DFT results

Formula & Symmetry & System & Theory & Remark & Result \\
\hline
Si adatom on a CrB-type LuSi(110) surface whose outermost layer is silicon & - & unreconstructed surface, lowest-energy termination & GGA-PBEsol & the same calculation in r2SCAN missed its lab check on pure metals' adatoms; uses lower magnetic states in which it wasn't relaxed & migration barrier (along [001]) 1.15 eV; activation energy of diffusion, formation plus migration (along [001], stoichiometric crystal at 300 °C) 1.48 eV; migration barrier (across [001]) 1.22 eV; activation energy of diffusion, formation plus migration (across [001], stoichiometric crystal at 300 °C) 1.55 eV \\
Ru(0001), with a quarter layer of O in hcp hollows (2×2) & - & surface Ru atom (bonded to O and 9 Ru, and to Cl of the adsorbate; 1.1 Å below the adsorbate-free surface's top heavy atom; one of 3 alike) beside reacted ClF3 (split into Cl (on Ru) and 3 × F (on Ru)), coverage 0.99 per nm² & r²SCAN+rVV10 & other products may be lower & bond length Ru-O 2.01 Å; shortest bond length Ru-Ru 2.58 Å; longest bond length Ru-Ru 2.84 Å; bond length Ru-Cl (to the adsorbate) 2.44 Å \\
H-covered Si(110) with one adatom bound to each topmost Si & - & etch step (*Si)SiF3 + HF(g) → *SiH + SiF4(g) (HF breaking the last Si-Si back bond; once the site has reacted with 2 HF), supercell cross-section 1.25 nm² & r²SCAN+rVV10 & - & change in the cell's outward dipole (at the transition state, from the surface before the step) -0.07 e Å; Hirshfeld charge of the reacting F atom (at the transition state) -0.07 e; Hirshfeld charge of the reacting H atom (at the transition state) 0.07 e \\
elementary step *Rh(hfac)(CO)2 → *Rh(CO)2 + *hfac over Rh(211) & - & hfac: hexafluoroacetylacetonate & optB88-vdW//rev-vdW-DF2 & this method puts whole depositions too far uphill & reaction energy (each species adsorbed separately) -0.34 eV \\
β-Ga2O3 & C2/m & Mn on Ga's site, charge +1, spin 3/2, on the Ga site with 6 O at a mean 2.00 Å, about Cs symmetry, nucleus: O with 3 Ga at 1.89 to 2.13 Å and 1 Mn at 1.92 Å, 1.92 Å from the atom with the most spin & PBEsol on HSE06 geometries & the sign means little, as η is near 1 & quadrupole coupling eQVzz/h of ¹⁷O 2.62 MHz \\
amorphous WO3 with 4.1 OH per nm² (a model of tungsten's native oxide) versus amorphous SiO2 with 4.1 OH per nm² & - & initial uptake of bis(2,4-dimethylpentadienyl)ruthenium with no inhibitor, precursor at 10 Pa & transition-state theory on HSE06-D3(BJ)//r²SCAN+rVV10 (no better than guessing on published processes) & r2SCAN+rVV10 missed its lab check on sticking probabilities; first steps on ideal surfaces, not a film's selectivity; one patch of a glass that a learned potential made; the limits are for a further step that takes 1 s or no time; the slab has a lower form; this approach missed its lab check on selectivity; uptake on SiO2 is rough & lower limit of log10 of the uptake rate on oxidised W over that on SiO2 (150 °C) 0.0; upper limit of log10 of the uptake rate on oxidised W over that on SiO2 (150 °C) 9.0 \\
amorphous silicon nitride with 20 at.% incorporated H (SiN:H, simulated as Si44N62H26) & - & reaction Si-N + NH3 → Si-NH2 + H-N of one molecule with one Si-N bond, attack on Si bonded to 4 N, cleaving one typical 1.75 Å bond to N that links 3 Si, at 116° and 125° to that bond & PBE0-D3(BJ) on r²SCAN+rVV10 geometries & barely checked against measurements; the glass is a bond-switching model; probably about 0.2 eV too low, to judge by coupled cluster on molecules; the attacked bond doesn't fully break & transition-state energy (relative to the free gas and the empty glass) 2.75 eV; activation barrier (from the molecule's lowest state beside the bond) 3.06 eV \\
reaction AlH(CH=CH2)(g) + e⁻ → AlH⁻(g) + C2H3(g) & - & - & B2GP-PLYP-D3(BJ)//ωB97X-D3(BJ) & not checked against measurements & thermochemical threshold energy at 0 K 2.27 eV \\
surface-bound AlBr2Cl on aluminum-terminated Al3Ti(110) & - & - & detailed balance with unit sticking on r²SCAN+rVV10//rev-vdW-DF2 & the same calculation in rev-vdW-DF2 missed its lab check on binding energies & log10 of the desorption rate constant in s⁻¹ (200 °C) -5.9; log10 of the desorption rate constant in s⁻¹ (300 °C) -1.9; log10 of the desorption rate constant in s⁻¹ (400 °C) 0.8 \\
Al(CH3CH(CH2)CH3)3F → Al(CH3CH(CH2)CH3)3 + F (all species adsorbed, RuAl(100), Al termination) & - & - & rev-vdW-DF2 & this method missed its lab check; only an estimate, as no saddle converged & activation barrier from the adsorbed reactant 1.75 eV \\
gaseous SbHBr2 & - & name: dibromohydridoantimony & ωB97X-D3(BJ) & - & zero-point energy 0.242 eV \\
gaseous Ru(NMe2) & - & name: (dimethylamido)ruthenium & PBE0-D3(BJ)//ωB97X-D3(BJ) & not checked against measurements; not a one-electron transition, so may not be a spectrum's first strong band & vertical ionization energy 6.70 eV \\
the gas-phase dissociative electron attachment e⁻ + Li(OH) → Li + OH⁻ & - & - & r²SCAN-D4//ωB97X-D3(BJ) & not checked against measurements & thermochemical threshold energy at 0 K 2.55 eV \\
gas-phase reaction AlEt2Cl + NH3 → AlEt2(NH2) + HCl & - & - & r²SCAN-D4//PBE0-D3(BJ) & not checked against measurements & reaction enthalpy at 298 K 74.7 kJ/mol \\
amorphous Si3N4 with 4.3 NH2 and 4.3 NH per 100 Å² of surface & - & reaction [C5HF6O2]* + HfCl4 → Cl* + [C5HF6O2]HfCl3 at a full inhibitor layer of hexafluoroacetylacetone (enol) (bound by Hhfac + NH2* → C5HO2F6* + NH3; 1.7 per nm²), simulation cell cross-section 1.16 nm² & r²SCAN+rVV10 & one patch of a glass that a learned potential made; the slab has a lower form & reacting Hf-O distance at the transition state 2.63 Å; reacting Cl-Si distance at the transition state 3.70 Å; reacting Hf-Cl distance at the transition state 2.37 Å; reacting O-Si distance at the transition state 2.69 Å \\
missing O atom at the (100) 180° domain wall of ferroelectric orthorhombic ZrO2 (space group Pca2₁) & - & with the tetragonal pattern reversed and the polar layers in register, charge 0, defect at (0.25, 0.75, 0.25) of the non-polar parent's cell, 3-fold O site, one defect per 51 Å² of wall & r²SCAN on r²SCAN+rVV10 geometries & not checked against measurements & size of its energy difference between the two domains 0.000 eV \\
wurtzite zinc(II) oxide & P6_3mc & Ir_Zn center, charge state +3 & r²SCAN & such values missed their lab check & initial-state O 1s binding-energy shift from the perfect crystal (mean over 3 atoms 1.9 Å from the defect's centre) 3.11 eV; initial-state O 1s binding-energy shift from the perfect crystal (one atom 2.1 Å from the defect's centre, the lower in value of 2 sorts there) 1.93 eV; initial-state O 1s binding-energy shift from the perfect crystal (one atom 2.1 Å from the defect's centre, the higher in value of 2 sorts there) 2.03 eV \\
gas-phase dissociative electron attachment e⁻ + GaHEt → GaH⁻ + C2H5 & - & - & PBE0-D3(BJ)//ωB97X-D3(BJ) & not checked against measurements & thermochemical threshold energy at 0 K 1.10 eV \\
neutral Fe atom interacting with a neutral Pd atom in vacuum & - & lowest state found, referenced to the free atoms & scalar-relativistic Hartree-Fock & not checked against measurements & interaction energy (0.7 Å apart) 556.3 eV; interaction energy (0.8 Å apart) 320.1 eV; interaction energy (0.9 Å apart) 193.0 eV; interaction energy (1 Å apart) 120.5 eV; interaction energy (1.1 Å apart) 77.65 eV; interaction energy (1.2 Å apart) 51.70 eV \\
a-GaZnO (Ga:Zn = 2:1) & - & Ga atom (neighbours O at 1.83, 1.85 and 1.89 Å; H at 1.57 Å; nearest metal Ga at 3.00 Å; 1.57 Å from the defect) at an O vacancy holding one H (charge +1; as H on metal; the missing O was bonded to 2 Ga and 2 Zn; nearest metals Ga at 1.8 Å, Zn at 2.1 Å, Ga at 2.4 Å, Zn at 2.6 Å and Ga at 3.4 Å) & LAK on r²SCAN geometries & such values missed their lab check; a learned potential made the glass; the sign means little, as η is near 1 & quadrupole coupling C_Q of ⁷¹Ga -21.0 MHz; field-gradient asymmetry η 0.97 \\
third transition state in the aqueous cleavage of the Si-N bond of Si(NHSiH3)2F-NHSiH3 (a cluster model of silicon nitride) by water & - & 3 further explicit waters, in pure water, associative path; at this point: Si-N breaks & B3LYP-D4/C-PCM & - & Si-N distance (bond to the leaving group) 2.488 Å; magnitude of the imaginary frequency 110 cm-1 \\
H2S/bixbyite-In2O3(111) (clean surface) & - & coverage 0.56 per nm², reacted: split into SH (on In) and H (on O), 1 S-H bond opened & HSE06-D3//r²SCAN+rVV10 & not checked against measurements; other products may be lower & reactive adsorption energy from the gas (negative if exothermic) -2.42 eV \\
Al8Mo3 & C2/m & 0.2 at.% excess Al, monoclinic angle β = 101° & RPBE + transition-state theory with r²SCAN vibrations & the same calculation in r2SCAN missed its lab check on diffusion in compounds; a lower path may exist & Arrhenius activation energy at 300 °C of the net-transport (not tracer) diffusivity of Mo (along c) 4.29 eV; log10 of the net-transport (not tracer) diffusivity of Mo in cm²/s at 100 °C (along c) -58.6; log10 of the net-transport (not tracer) diffusivity of Mo in cm²/s at 300 °C (along c) -38.4; log10 of the net-transport (not tracer) diffusivity of Mo in cm²/s at 400 °C (along c) -32.8 \\
a-InGaZnO (In:Ga:Zn = 1:2:1) & - & Zn atom (neighbours O at 1.92, 2.04 and 2.05 Å; H at 1.61 Å; nearest metal Ga at 3.00 Å; 1.61 Å from the defect) at interstitial H (charge -1; as H on metal; nearest metals Zn at 1.6 Å, In at 2.2 Å, Ga at 2.2 Å, Ga at 3.3 Å and Zn at 3.6 Å) & LAK on r²SCAN geometries & such values missed their lab check; a learned potential made the glass; usually not the lowest form at this charge; includes a lasting rearrangement of the glass & quadrupole coupling C_Q of ⁶⁷Zn -27.1 MHz; field-gradient asymmetry η 0.39 \\
interstitial Cu atom in amorphous hydrogenated silicon carbonitride, a-SiCN:H, containing 39 at.% H & - & 0 charge state, average over supercells & r²SCAN+rVV10 on r²SCAN geometries & not checked against measurements; the glass is a bond-switching model & barrier to migrate 10 Å from its lowest site 1.53 eV \\
a-InGaZnO (In:Ga:Zn = 1:3:2) & - & Ga atom (bonded to 4 O; 3.46 Å from the defect) at interstitial H (charge +1; as a hydroxyl; nearest metals Ga at 2.4 Å, Ga at 2.5 Å, Ga at 2.5 Å, Ga at 2.7 Å and In at 3.2 Å) & HSE06 on r²SCAN geometries & such values missed their lab check; a learned potential made the glass & quadrupole coupling C_Q of ⁷¹Ga 15.5 MHz \\
MgCu4In & F-43m & Fuchs–Sondheimer p = 0, no grain-boundary scattering, averaged over orientations & r²SCAN + a Boltzmann size-effect model & not checked against measurements; its bulk resistivity comes from a calculation that missed its lab check & square-wire resistivity at 295 K (5 nm wide) 26.4 μΩ cm; square-wire resistivity at 295 K (10 nm wide) 17.5 μΩ cm; square-wire resistivity at 295 K (20 nm wide) 13.0 μΩ cm; square-wire resistivity at 295 K (50 nm wide) 10.4 μΩ cm \\
a-InGaZnO (In:Ga:Zn = 1:1:2) & - & Ga atom (with a share of the trapped electrons; neighbours O at 1.83, 1.85 and 1.87 Å; nearest metal Ga at 2.56 Å; 1.56 Å from the defect) at an O vacancy (charge 0; the missing O was bonded to 1 In and 2 Ga; nearest metals Ga at 1.5 Å, Ga at 1.6 Å, In at 2.3 Å, Zn at 3.1 Å and Ga at 3.4 Å) & r²SCAN & a learned potential made the glass & gain of s electrons in the atom's sphere (relative to the same atom without the defect) 0.06 \\
amorphous In-Ga-Zn oxide (In:Ga:Zn = 5:1:6) & - & Zn atom (bonded to 3 O; to 4 O without the defect; 3.77 Å from the defect) at interstitial H (charge -1; as a hydroxyl; nearest metals Zn at 2.5 Å, In at 2.6 Å, In at 2.6 Å, Ga at 2.7 Å and Zn at 2.9 Å) & r²SCAN & such values missed their lab check; a learned potential made the glass; it may ionize in a larger cell; metals trap two of the electrons, and in HSE06 such forms are almost never as stable as charge +1 & quadrupole coupling C_Q of ⁶⁷Zn 50.3 MHz; field-gradient asymmetry η 0.33 \\
HfO2 (hafnia) & Pca2_1 & Mn_i center, in the lowest-energy configuration along its migration path & HSE & depends on the cell's size; not checked against measurements & relaxation volume (charge +3, Fermi level at the valence band top) 18.2 Å³; relaxation volume (charge +3, Fermi level at the conduction band bottom) 22.4 Å³ \\
Ti substituting for Al at the Σ3 (112)[1-10] symmetric tilt grain boundary in CsCl-type NiAl & - & most stable site, one solute atom per 0.80 nm² & r²SCAN & - & shortest Ti-Ni distance from the solute 2.44 Å; shortest Ti-Al distance from the solute 2.85 Å; Voronoi volume of the Ti solute 11.9 Å³ \\
gas-phase dissociative electron attachment e⁻ + TiCpMe3 → TiMe3⁻ + Cp & - & - & ωB97M-V//ωB97X-D3(BJ) & not checked against measurements; a ground state's spin is unsure & thermochemical threshold energy at 0 K 3.13 eV \\